When Cu substituting for Pt in Pt (space group Fm-3m) (1 in 27) is calculated with MACE-MPA-0 (machine-learned potential), the substitution energy is -0.50 eV.

When neutral interstitial N (Nᵢ) in rhombohedral hafnium tantalum carbide HfTa₃C₄ (space group R-3m, No. 166) (32-atom simulation cell, +3% equibiaxial strain parallel to (111)) is calculated with r2SCAN, the mean density of states in a window of roughly ±0.4 eV centred on E_F is 0.272 states/eV per atom.

We ran HSE06 on monoclinic lanthanum yttrium scandium oxide La₂YScO₆(010) (space group Cm, No. 8) (7.5 Å slab) and found that its electron affinity χ is 1.01 eV.

When the (010) surface of CsK4 (space group C2/m) (14.7 Å film) is calculated with WC, the WF is 0.92 eV.

We ran PET-OMat-S (machine-learned potential) on monoclinic intermetallic Cu₅Zn₂ (space group C2/m, No. 12) and found that its volume is 12.5 Å3/atom.

When the (11-20) surface of TiClF (space group P63/mmc) (8.1 Å film) is calculated with PBEsol, the net spin moment is 0.33 μB per atom.

We ran SevenNet-l3i5 (machine-learned potential) on orthorhombic Ni₂GeSi(100) (space group Pmn2₁, No. 31) (5.1 Å slab) and found that its γ_surf is 1.34 J/m^2.

We ran LDA on the (11-20) surface of NiCuIn (space group P3m1) (4.2 Å film) and found that its WF is 4.73 eV.